Relaxed structures from a DFT study of CH4 adsorbed on α-cristobalite SiO2(101) with 4.9 NH2 per nm²

They can include metastable forms and reference structures, such as a clean host or a free molecule. Learned potentials proposed many of the starting structures, and made any amorphous part.

A slab (CH28N8O56Si32), relaxed in r2SCAN+rVV10 with the first 40 atoms held:
125
Lattice="12.8567 0 0 -2.0524 12.6918 0 0 0 26" pbc="T T F"
H 7.08 2.814 5
H 3.353 5.987 5
H -0.375 9.16 5
H 8.755 12.333 5
H 1.73 0.184 5.474
H 10.859 3.357 5.474
H 7.132 6.53 5.474
H 3.405 9.703 5.474
O 5.86 1.102 6.332
O 2.133 4.275 6.332
O 11.262 7.448 6.332
O 7.535 10.621 6.332
Si 6.589 2.542 6.355
Si 2.862 5.715 6.355
Si -0.866 8.888 6.355
Si 8.264 12.061 6.355
Si 2.254 0.294 6.843
O 9.267 0.518 6.773
Si 11.383 3.467 6.843
O 5.539 3.691 6.773
Si 7.656 6.64 6.843
O 1.812 6.864 6.773
Si 3.929 9.813 6.843
O 10.941 10.037 6.773
O 0 2.816 6.898
O 9.129 5.989 6.898
O 5.402 9.162 6.898
O 1.675 12.335 6.898
Si 5.232 0.017 7.345
O 2.383 1.84 7.29
Si 1.505 3.19 7.345
O 11.512 5.013 7.29
Si 10.634 6.363 7.345
O 7.785 8.186 7.29
Si 6.907 9.536 7.345
O 4.058 11.358 7.29
O 7.806 2.577 7.414
O 4.078 5.75 7.414
O 0.351 8.923 7.414
O 9.48 12.096 7.414
Si 9.103 1.719 7.852
O 10.409 2.672 7.866
Si 5.376 4.893 7.85
O 6.681 5.846 7.865
Si 1.649 8.065 7.852
O 2.954 9.018 7.865
Si 10.778 11.238 7.851
O -0.774 12.191 7.865
O 5.266 0.654 8.824
O 1.54 3.826 8.825
O 10.666 6.998 8.825
O 6.942 10.173 8.824
O 5.172 4.327 9.35
O 8.898 1.156 9.354
O 1.445 7.5 9.352
O 10.574 10.673 9.352
Si 4.663 0.423 10.298
O 0.155 2.176 10.326
Si 0.933 3.595 10.297
O 9.287 5.345 10.329
Si 10.062 6.766 10.297
O 5.558 8.522 10.324
Si 6.336 9.94 10.294
O 1.835 11.696 10.33
O 3.64 1.623 10.642
O -0.089 4.796 10.637
O 9.038 7.966 10.64
O 5.31 11.139 10.633
Si 9.461 1.323 10.861
Si 5.735 4.501 10.856
Si 2.007 7.67 10.86
Si -1.72 10.844 10.859
O 10.936 0.683 10.983
O 7.206 3.854 10.986
O 3.481 7.027 10.984
O -0.245 10.203 10.984
O 9.565 2.874 11.311
O 5.846 6.053 11.297
O 2.116 9.222 11.302
O -1.612 12.396 11.301
O 5.863 0.448 11.381
Si 12.456 1.087 11.387
O 2.128 3.615 11.384
Si 8.727 4.26 11.393
O 11.26 6.79 11.381
Si 5.002 7.434 11.386
O 7.532 9.963 11.38
Si 1.276 10.605 11.388
Si 3.437 2.751 11.794
Si -0.291 5.921 11.793
Si 8.838 9.094 11.793
Si 5.113 12.262 11.791
O 8.473 0.526 11.869
O 4.74 3.713 11.865
O 1.015 6.88 11.87
O 10.144 10.053 11.868
N -0.185 1.747 12.947
N 5.22 8.094 12.945
N 1.493 11.265 12.949
N 8.939 4.926 12.951
H -0.371 2.739 13.071
H 8.767 5.922 13.065
H 5.04 9.087 13.069
H 1.308 12.257 13.072
N 3.198 2.012 13.313
H 6.583 2.427 13.333
N -0.544 5.175 13.307
N 8.587 8.351 13.308
N 4.861 11.509 13.301
H 2.227 1.917 13.592
H 11.338 5.077 13.572
H 7.612 8.251 13.571
H 3.884 11.407 13.557
H 12.311 1.229 13.735
H 8.551 4.418 13.733
H 4.855 7.578 13.733
H 1.128 10.747 13.736
H 3.78 2.298 14.085
H 0.025 5.458 14.089
H 9.153 8.641 14.089
H 5.411 11.82 14.086
C 6.825 2.352 14.39
H 7.884 2.124 14.505
H 6.241 1.547 14.836
H 6.59 3.291 14.889

A slab (CH28N8O56Si32), relaxed in r2SCAN+rVV10 with the first 40 atoms held:
125
Lattice="12.8567 0 0 -2.0524 12.6918 0 0 0 26" pbc="T T F"
H 7.08 2.814 5
H 3.353 5.987 5
H -0.375 9.16 5
H 8.755 12.333 5
H 1.73 0.184 5.474
H 10.859 3.357 5.474
H 7.132 6.53 5.474
H 3.405 9.703 5.474
O 5.86 1.102 6.332
O 2.133 4.275 6.332
O 11.262 7.448 6.332
O 7.535 10.621 6.332
Si 6.589 2.542 6.355
Si 2.862 5.715 6.355
Si -0.866 8.888 6.355
Si 8.264 12.061 6.355
Si 2.254 0.294 6.843
O 9.267 0.518 6.773
Si 11.383 3.467 6.843
O 5.539 3.691 6.773
Si 7.656 6.64 6.843
O 1.812 6.864 6.773
Si 3.929 9.813 6.843
O 10.941 10.037 6.773
O 0 2.816 6.898
O 9.129 5.989 6.898
O 5.402 9.162 6.898
O 1.675 12.335 6.898
Si 5.232 0.017 7.345
O 2.383 1.84 7.29
Si 1.505 3.19 7.345
O 11.512 5.013 7.29
Si 10.634 6.363 7.345
O 7.785 8.186 7.29
Si 6.907 9.536 7.345
O 4.058 11.358 7.29
O 7.806 2.577 7.414
O 4.078 5.75 7.414
O 0.351 8.923 7.414
O 9.48 12.096 7.414
Si 9.103 1.719 7.852
O 10.408 2.672 7.866
Si 5.376 4.892 7.851
O 6.681 5.845 7.865
Si 1.649 8.065 7.852
O 2.954 9.018 7.865
Si 10.778 11.239 7.85
O -0.773 12.191 7.865
O 5.265 0.652 8.825
O 1.54 3.827 8.824
O 10.666 7.001 8.824
O 6.942 10.171 8.825
O 8.9 1.153 9.352
O 5.172 4.327 9.352
O 1.443 7.502 9.353
O 10.574 10.673 9.35
Si 4.661 0.42 10.297
O 0.158 2.174 10.324
Si 0.935 3.593 10.295
O 9.291 5.349 10.33
Si 10.066 6.769 10.298
O 5.559 8.521 10.326
Si 6.337 9.94 10.297
O 1.832 11.691 10.328
O 3.637 1.62 10.639
O -0.093 4.791 10.634
O 9.041 7.967 10.645
O 5.314 11.141 10.638
Si 9.463 1.323 10.86
Si 5.736 4.498 10.859
Si 2.008 7.669 10.86
Si -1.72 10.846 10.857
O 10.937 0.681 10.985
O 7.21 3.856 10.983
O 3.482 7.028 10.981
O -0.248 10.198 10.985
O 9.571 2.876 11.302
O 5.844 6.05 11.301
O 2.111 9.219 11.309
O -1.608 12.397 11.299
O 5.858 0.443 11.382
Si 12.458 1.087 11.386
O 2.131 3.617 11.38
Si 8.731 4.258 11.387
O 11.268 6.795 11.377
Si 5.003 7.432 11.387
O 7.532 9.961 11.385
Si 1.273 10.605 11.391
Si 3.437 2.748 11.793
Si -0.288 5.916 11.79
Si 8.839 9.096 11.796
Si 5.112 12.266 11.794
O 8.47 0.533 11.87
O 4.743 3.707 11.869
O 1.02 6.871 11.869
O 10.143 10.058 11.866
N -0.182 1.748 12.945
N 8.947 4.918 12.948
N 5.217 8.092 12.947
N 1.485 11.269 12.95
H -0.359 2.742 13.07
H 8.759 5.91 13.072
H 5.032 9.085 13.071
H 1.311 12.264 13.066
N 3.186 2.005 13.308
N -0.54 5.164 13.302
N 8.598 8.358 13.315
H -0.758 8.773 13.309
N 4.859 11.521 13.307
H 2.211 1.904 13.571
H 11.338 5.057 13.551
H 7.627 8.261 13.589
H 3.885 11.423 13.573
H 12.309 1.233 13.733
H 8.583 4.4 13.735
H 4.854 7.574 13.734
H 1.097 10.759 13.73
H 3.75 2.296 14.09
H -0.002 5.495 14.088
H 9.175 8.648 14.089
H 5.429 11.802 14.089
C -0.666 8.718 14.391
H 0.372 8.527 14.664
H 11.57 7.901 14.758
H -1 9.656 14.833

A slab (CH28N8O56Si32), relaxed in r2SCAN+rVV10 with the first 40 atoms held:
125
Lattice="12.8567 0 0 -2.0524 12.6918 0 0 0 26" pbc="T T F"
H 7.08 2.814 5
H 3.353 5.987 5
H -0.375 9.16 5
H 8.755 12.333 5
H 1.73 0.184 5.474
H 10.859 3.357 5.474
H 7.132 6.53 5.474
H 3.405 9.703 5.474
O 5.86 1.102 6.332
O 2.133 4.275 6.332
O 11.262 7.448 6.332
O 7.535 10.621 6.332
Si 6.589 2.542 6.355
Si 2.862 5.715 6.355
Si -0.866 8.888 6.355
Si 8.264 12.061 6.355
Si 2.254 0.294 6.843
O 9.267 0.518 6.773
Si 11.383 3.467 6.843
O 5.539 3.691 6.773
Si 7.656 6.64 6.843
O 1.812 6.864 6.773
Si 3.929 9.813 6.843
O 10.941 10.037 6.773
O 0 2.816 6.898
O 9.129 5.989 6.898
O 5.402 9.162 6.898
O 1.675 12.335 6.898
Si 5.232 0.017 7.345
O 2.383 1.84 7.29
Si 1.505 3.19 7.345
O 11.512 5.013 7.29
Si 10.634 6.363 7.345
O 7.785 8.186 7.29
Si 6.907 9.536 7.345
O 4.058 11.358 7.29
O 7.806 2.577 7.414
O 4.078 5.75 7.414
O 0.351 8.923 7.414
O 9.48 12.096 7.414
Si 9.103 1.719 7.852
O 10.408 2.672 7.866
Si 5.376 4.892 7.852
O 6.681 5.845 7.865
Si 1.649 8.066 7.85
O 2.954 9.018 7.865
Si 10.778 11.238 7.852
O -0.774 12.191 7.865
O 5.268 0.654 8.824
O 1.538 3.827 8.824
O 10.669 6.999 8.825
O 6.939 10.171 8.825
O 8.9 1.153 9.352
O 5.17 4.329 9.353
O 1.445 7.499 9.35
O 10.574 10.673 9.352
Si 4.661 0.421 10.294
O 0.16 2.177 10.33
Si 0.936 3.596 10.298
O 9.285 5.349 10.326
Si 10.063 6.768 10.297
O 5.56 8.518 10.33
Si 6.335 9.939 10.298
O 1.831 11.695 10.323
O 3.635 1.62 10.632
O -0.087 4.795 10.642
O 9.04 7.969 10.638
O 5.311 11.138 10.64
Si 9.462 1.324 10.86
Si 5.734 4.496 10.861
Si 2.008 7.674 10.856
Si -1.72 10.843 10.86
O 10.937 0.683 10.985
O 7.209 3.856 10.982
O 3.479 7.027 10.987
O -0.246 10.2 10.984
O 9.57 2.877 11.301
O 5.838 6.047 11.311
O 2.118 9.226 11.297
O -1.611 12.395 11.302
O 5.857 0.444 11.38
Si 12.458 1.086 11.389
O 2.136 3.621 11.381
Si 8.729 4.259 11.387
O 11.258 6.788 11.384
Si 5 7.432 11.393
O 7.533 9.963 11.382
Si 1.275 10.607 11.386
Si 3.438 2.743 11.79
Si -0.29 5.924 11.795
Si 8.839 9.094 11.794
Si 5.111 12.267 11.793
O 8.469 0.534 11.868
O 4.746 3.698 11.869
O 1.013 6.886 11.865
O 10.145 10.053 11.87
N -0.182 1.746 12.949
N 8.944 4.92 12.947
N 1.492 11.267 12.945
N 5.212 8.098 12.951
H -0.367 2.738 13.073
H 8.758 5.912 13.071
H 5.039 9.093 13.066
H 1.313 12.261 13.069
N 3.187 1.988 13.301
N -0.529 5.185 13.314
H 2.841 5.608 13.345
N 8.586 8.349 13.307
N 4.86 11.524 13.308
H 2.209 1.887 13.556
H 11.357 5.09 13.591
H 7.612 8.251 13.573
H 3.886 11.424 13.572
H 12.31 1.229 13.736
H 8.583 4.401 13.735
H 4.826 7.589 13.734
H 1.127 10.751 13.733
H 3.737 2.3 14.086
H 0.052 5.471 14.086
H 9.155 8.632 14.089
H 5.426 11.814 14.09
C 3.097 5.516 14.398
H 4.157 5.28 14.494
H 2.513 4.711 14.841
H 2.876 6.451 14.913
